Calculated properties

## SiH2I* → SiHI* + H* on Mo(110)
optB88-vdW//rev-vdW-DF2 results
remark: the same calculation in rev-vdW-DF2 missed its lab check
activation barrier relative to the adsorbed reactant: 0.13 eV

## HCN* decomposition into CH* and N* on ruthenium (0001) precovered with 9.8 CH nm⁻², 1.02 nm² of surface per periodic cell
RPBE//rev-vdW-DF2 results
activation barrier relative to the adsorbed reactant: 0.87 eV
E_a,rev (from separately adsorbed products): 1.45 eV
E_TS(covered) − E_TS(clean), both relative to the gas phase: 0.91 eV

## elementary step CHCHC* → CCHC* + H* on I-covered Rh(111) with 4.0 preadsorbed I atoms per nm², 1.01 nm² of surface per periodic cell
rev-vdW-DF2 results
remark: this method missed its lab check on clean surfaces' barriers
activation barrier relative to the adsorbed reactant: 0.82 eV
E_a,rev (from separately adsorbed products): 0.48 eV
E_TS(covered) − E_TS(clean), both relative to the gas phase: 0.66 eV